Calculations on VNbRh6 (space group P4/mmm) with r²SCAN yield a N(E) within ~0.2 eV of E_F of 0.509 states/eV per atom.

With GGA-PBEsol, we obtain for ZnGe (space group P-1) (on the lattice of AlGe) a N(E) within ~0.2 eV of E_F of 0.501 states/eV per atom, an average Fermi velocity of 6.927 10⁵ m/s, an intraband plasma frequency ω_p (isotropic average) of 6.343 eV and a mean ρ_0 × λ over crystal directions of 10.39 10⁻¹⁶ Ω m².

With r2SCAN+D3(BJ), we obtain for Sc2S (space group P4/nmm, No. 129) (biaxial ε_∥ = +1.5%, (100) plane) a N(E) within ~0.2 eV of E_F of 0.705 states/eV per atom, a strain energy per atom of 3.713 meV/atom and a mean in-plane stress σ_∥ (positive = tensile) of 1.935 GPa.

Calculations on Sc2Te (space group I4/mmm, No. 139) (biaxial ε_∥ = -3%, (001) plane) with HISS yield a N(E) within ~0.2 eV of E_F of 0.643 states/eV per atom, a strain energy per atom of 20.92 meV/atom and a mean in-plane stress σ_∥ (positive = tensile) of -5.386 GPa.